reaction Hf(N(CH3)2)3(NH2)(Cp)* → Hf(HN(CH3)2)(N(CH3)2)2Cp(NH)* on Hf/N-terminated HfN(100) by harmonic transition-state theory on optB88-vdW//rev-vdW-DF2 (remark: the same calculation in rev-vdW-DF2 missed its lab check on barriers; a much lower path may exist) → log10(k$_1$/s⁻¹), forward step, T = 200 °C -5.5, log10(k$_1$/s⁻¹), forward step, T = 300 °C -2.1, log10(k$_1$/s⁻¹), forward step, T = 400 °C 0.3, 300 °C reverse rate constant, log10(k/s⁻¹) -2.8
K on Ti's site in amorphous Ru50Ti50, mean over sites by r2SCAN (remark: a learned potential made the glass) → Bader charge on the K atom 0.48 e, Bader volume of K 13.7 Å^3, m_K 0 Bohr magnetons, distance between K and the closest atom 2.47 angstrom